In2GaAlSb4 (P-4m2) was studied in mTASK, where its hole effective mass m_h* harmonically averaged over directions equals 0.111 m0.
CoSc3 (P6_3/mmc) was studied in r2SCAN+rVV10, where its formation energy per atom equals 0.1 eV atom⁻¹.
Within DFT-PBEsol, AgTi2 (I4/mmm) ([100] axis strained uniaxially by +1%) (remark: without LO-TO splitting) is found to have an ω_max(Γ) of 298 1/cm.
Within hybrid DFT (HSE06), F2LuO6ScSe2 (Pm) is found to have a theoretical band gap of 5.4 eV.
Within MACE-MPA-0 (machine-learned potential), ordered YSn0.75Ge0.25 (Cm) is found to have a formation energy per atom of -0.8 eV atom⁻¹.
Within DD-PBE0, BiCdCl6Tl (P312) is found to have a theoretical minimum direct energy gap of 5.450 eV.
Within hybrid DFT (HSE06), C15 Cr2Nb ([001] axis strained uniaxially by +0.8%) is found to have a lowest zone-center optical phonon frequency (negative if imaginary) of 196.3 1/cm.
Within PET-OMat-S (machine-learned potential), ordered V3Ge0.5Sn0.5 (Pm-3) is found to have a bulk modulus of 152 GPa.
Ca2N2Pd (I4/mmm) was studied in r2SCAN+rVV10, where its V/N equals 16 A^3/atom.
Within MS-B86bl, CoGe (Pnma) ((010) in-plane biaxial strain of -1%) is found to have an electronic DOS in a window of about ±0.2 eV centered on the Fermi energy of 0.766 states/eV per atom.
Within PET-MAD-S 1.6 (machine-learned potential), HgRuZr2 (P4/mmm) is found to have a c44 of 11.65 GPa, a Voigt-Reuss-Hill Poisson ratio ν_VRH of 0.414, a polycrystalline longitudinal elastic wave velocity v_l of 3.776 km/s, a shear sound speed (polycrystalline) of 1.443 km/s and an elastic Debye temperature θ_D of 180.8 K.
AgCuGe2Sr (I-4m2) was studied in hybrid DFT (HSE06), where its c33 equals 120.5 GPa, its c44 equals 44.85 GPa, its Voigt-Reuss-Hill Poisson ratio ν_VRH equals 0.261, its polycrystalline longitudinal elastic wave velocity v_l equals 4.293 km/s, its shear sound speed (polycrystalline) equals 2.443 km/s and its elastic Debye temperature θ_D equals 296.4 K.
Within DFT (LDA), GeO4Pb2 (P1) is found to have a hole effective mass m_h* harmonically averaged over directions of 1.262 m0.
Within DFT (r2SCAN), NiSi (Pmmn) (shear strain of +2.25% between the [001] and [010] directions) is found to have a mean nearest-neighbor separation of 2.330 Å, a d_min(Ni–first shell) of 2.330 Å and a longest Ni–neighbour distance in the first coordination sphere of 2.674 Å.
Ga2SiTe (I-42d) was studied in DFT-PBEsol (remark: doubtful: two programs disagree under PBEsol), where its c-axis lattice thermal conductivity at 300 K equals 8.729 W/m·K and its Tr(κ_L)/3 at 300 K with zero isotopic mass variance equals 9.823 W/m·K.
C6Cs2N6OsZn (Fm-3m) was studied in MACE-MPA-0 (machine-learned potential), where its formation energy per atom equals -0.3 eV atom⁻¹.
Ag2SeTe2 (C2/m) was studied in hybrid DFT (HSE06), where its bulk modulus equals 54 GPa.
Sr2Ni2Si5Ge (Amm2) (at 4 GPa) was studied in DFT-PBEsol, where its electronic DOS in a window of about ±0.2 eV centered on the Fermi energy equals 0.293 states/eV per atom.
Within r2SCAN+rVV10, GaSb3Se4Te2 (R3m) ((0001) in-plane biaxial strain of +0.8%) is found to have a strain energy of 0.933 meV per atom and an average of the two in-plane principal stresses (tension taken as positive) of 0.702 GPa.
BaCu2F2S2Sr (P4mm) (shear strain of +1.2% between the [110] and [001] directions) was studied in r2SCAN+D4, where its total (electronic + ionic) dielectric constant equals 13.
Within DFT (LDA), MgRh2W (P4/mmm) ((100) in-plane biaxial strain of +4.5%) (remark: doubtful) is found to have a mean Fermi velocity ⟨v_F⟩ of 4.575 10⁵ m/s.
Within DFT-PBEsol, NbP2Zr (R3m) is found to have a directionally averaged resistivity–mean free path product of 12.59 10⁻¹⁶ Ω m², a ρλ figure of merit for basal-plane transport of 13.86 10⁻¹⁶ Ω m², a ρλ along the c-axis of 10.64 10⁻¹⁶ Ω m², a Voigt-Reuss-Hill Poisson ratio ν_VRH of 0.292, a polycrystalline longitudinal elastic wave velocity v_l of 6.728 km/s and a shear sound speed (polycrystalline) of 3.649 km/s.
CoPSe (P2_13) was studied in DFT-PBEsol (remark: doubtful), where its mean electronic dielectric constant ε_∞ equals 23.84 and its directionally averaged long-wavelength refractive index equals 4.883.
Within vdW-DF3-opt2, Mg4IrCu (I422) (at 2.5 GPa) is found to have a V/N of 17 A^3/atom.